According to r2SCAN+SOC, Ge1 Rh1 Sc2 Si1(010) in #12 (8.0 Å film) has a work function of 4.12 eV.
At the DFT-HSE06 level, a (101)-oriented slab of Fe3 Pd1 Pt2 (about 10 Å thick ({301} on the underlying tetragonal axes), with Ag for the outermost Pt) shows a work function of 4.12 eV.
According to DFT-r2SCAN, Cu1 Ge1 Ti1(112̄0) in #186 (4.1 Å film) has a work function of 4.36 eV.
At the DFT-HSE06 level, Ir1 Si1 Zr1(100) in #62 (6.5 Å film) shows a work function of 4.68 eV.
At the r2SCAN+SOC level, a selenium-on-sulfur substitution (Se(S)) (next to 2 Nb and 1 W) in a sheet of Nb1 S2 Te2 W1 (1 in 12) (remark: doubtful: the cells may differ in a second way, such as a distortion that only some of them made, so their differences needn't come from the stated change) shows a work function of 5.03 eV.
At the DFT-r2SCAN level, Au1 Mg2 Rh1(110) in #123 (11.4 Å film) shows a work function of 4.36 eV.
According to optB86b-vdW, Ge1 Hf1 Mo1(001) in #62 (12.4 Å film) has a work function of 4.49 eV.
At the DFT (LDA) level, Ga1 Rh3(111) in #221 (6.6 Å film) shows a work function of 5.23 eV.
According to DFT-r2SCAN, Co1 Se2 Ti6(101̄0) in #189 (11.9 Å film) has a work function of 3.39 eV.
At the BEEF-vdW level, N1 V2 Zn1(101̄0) in #194 (9.9 Å film) shows a work function of 4.28 eV.
At the DFT-r2SCAN level, L12 MnPt₃(311) (3.5 Å film) shows a work function of 4.90 eV.
According to DFT (LDA), Ba2 O4 Sc1(001) in #139 (6.6 Å film) has a work function of 4.41 eV.
According to DFT-HSE06, Ga1 Ir4 Sc5(110) in #123 (9.1 Å film) (remark: doubtful: the k-mesh, or the interpolation on it, may be too coarse) has a work function of 4.13 eV.
At the HSE03 level, Au4 Sc1(001) in #87 (6.0 Å film) shows a work function of 4.24 eV.
According to DFT-PBEsol, Au1 C1 Zr3(110) in #63 (12.9 Å film) has a work function of 3.15 eV.
According to DFT (LDA), a sheet of Ga2S2Te in R-3m (1 layer) has a work function of 5.52 eV.
According to DFT-r2SCAN, Au5 Pt4(110) in #139 (12.1 Å film) has a work function of 5.62 eV.
According to DFT-PBEsol, C3 Fe1 La3(010) in #63 (10.6 Å film) has a work function of 2.22 eV.
At the DFT-PBEsol level, Cr1 La1 O1 Se2(010) in #12 (5.8 Å film) shows a work function of 3.67 eV.
According to HSEsol, a (110)-oriented slab of Co1 Ge4 Ir2 (about 10 Å thick (on the ordered crystal's own axes), with Al for the outermost Ge) has a work function of 4.56 eV.
At the optB88-vdW level, the (10-10) surface of Ca3Pt2In3 in P-62m (12.7 Å film) shows a work function of 3.21 eV.
At the DFT-PBEsol level, Ge2 Ru3 Ta1(101) in #123 (11.4 Å film) shows a work function of 4.64 eV.
According to WC, Mn3 Ta1 Ti2(110) in #123 (8.4 Å film) (remark: doubtful) has a work function of 4.20 eV.
According to vdW-DF2, Ag2 Al2 Co1(100) in #107 (11.8 Å film) (remark: doubtful) has a work function of 4.52 eV.